Computed values

Q: What does MACE-MPA-0+D3(BJ) (machine-learned potential) give for In2TeSe (space group Cm) (Cm order with 41% unlike pairs)?
A: The energy relative to the Cm order with 48% unlike pairs is 0.589 meV/atom.